Calculated properties

Formula & Symmetry & Case & Functional & Remark & Result \\
\hline
SnZrTe4 & Cmc2_1 & - & HSE06+SOC & - & Seebeck tensor component S_aa at 300 K without doping -182 μV/K; Seebeck tensor component S_aa at 600 K without doping -164 μV/K; Seebeck tensor component S_aa at 900 K without doping -113 μV/K; intrinsic b-axis thermopower at 300 K -140 μV/K; intrinsic b-axis thermopower at 600 K -20 μV/K; intrinsic b-axis thermopower at 900 K 32 μV/K \\
AlInP2 & I-42d & conduction electrons & r²SCAN+SOC & - & S at carrier concentration 1e+18 cm⁻³ and T = 600 K -540 μV/K; S at carrier concentration 1e+19 cm⁻³ and T = 600 K -348 μV/K; S at carrier concentration 1e+20 cm⁻³ and T = 600 K -189 μV/K; S at carrier concentration 1e+21 cm⁻³ and T = 600 K -84 μV/K \\
SnGe4O9 & C2 & p-type carriers & r²SCAN+SOC & - & S at carrier concentration 1e+18 cm⁻³ and T = 900 K 815 μV/K; S at carrier concentration 1e+19 cm⁻³ and T = 900 K 617 μV/K; S at carrier concentration 1e+20 cm⁻³ and T = 900 K 418 μV/K; S at carrier concentration 1e+21 cm⁻³ and T = 900 K 217 μV/K \\
monoclinic Pt3Si & - & calculated at 600 K & r²SCAN & - & frequency at 50% cumulative lattice thermal conductivity 53 cm⁻¹; frequency at 90% cumulative lattice thermal conductivity 128 cm⁻¹ \\
Sr2BaAsN & P4/mmm & conduction electrons & r²SCAN+SOC & The undoped crystal's own electrons and holes change the coefficient by 10 μV/K or more up to 10¹⁸ per cm³ at 300 K, up to 10¹⁹ at 600 K and up to 10²⁰ at 900 K, and the second set's often at heavier doping and lower temperature too. Those values hang on the gap, and on giving electrons and holes the same relaxation time. r2SCAN usually makes a gap too narrow. HSE06 gives these bands a gap of 0.50 eV & S at carrier concentration 1e+18 cm⁻³ and T = 900 K -42 μV/K; S at carrier concentration 1e+19 cm⁻³ and T = 900 K -67 μV/K; S at carrier concentration 1e+20 cm⁻³ and T = 900 K -144 μV/K \\
AlCu7 & Fm-3m & Al 2p core level, reference: aluminium, in space group 225 & r²SCAN & - & BE relative to E_F 72.34 eV; binding energy shift ΔE_B -0.36 eV; initial-state component of the XPS chemical shift -0.58 eV; BE shift due to core-hole screening 0.22 eV \\
Li4Y3BiSe8 & R-3m & - & r²SCAN & - & ΔE_hull 4 meV atom⁻¹; energy of cohesion 4.25 eV/atom; ρ 5.01 g/cc; heat of formation with spin-orbit effects included -1.650 eV/atom \\
RuSbO4 & I4_1md & calculated at 600 K & r²SCAN & - & lattice contribution to the thermal conductivity 18 W m-1 K-1; lattice thermal conductivity κ_l in the absence of isotopic disorder 18 W m-1 K-1; lattice thermal conductivity at a crystallite size of 100 nm 11 W m-1 K-1; thermal diffusivity of the lattice 5.3 mm²/s; volumetric specific heat at constant volume 3.36 MJ/(m³ K); anharmonic phonon linewidth as a percentage of phonon frequency (weighted by heat capacity) 1.5 \\
SnPd2O6 & C2/m & calculated at 300 K & r²SCAN+rVV10 & - & frequency at 50% cumulative lattice thermal conductivity 108 cm⁻¹; frequency at 90% cumulative lattice thermal conductivity 227 cm⁻¹ \\
beta-Ca2SiO4 & P21/c & O 1s core level & HSE06 & - & binding energy with respect to the top of the valence band 527.02 eV \\
NbErO4 & C2/c & conduction electrons & HSE06 & - & maximum S²σ/τ at 300 K 18 ×10¹⁰ W/(m K² s); maximum S²σ/τ at 600 K 38 ×10¹⁰ W/(m K² s); maximum S²σ/τ at 900 K 44 ×10¹⁰ W/(m K² s) \\
α-MoHg2O4 & - & - & r²SCAN+rVV10 and r²SCAN & - & electron Fröhlich coupling constant 1.95; stabilisation energy of the electron polaron 78 meV; polaronic electron mass 0.93 m0; hole Fröhlich coupling constant 1.63; polaron binding energy for holes 68 meV; effective mass of the hole polaron 0.86 m0 \\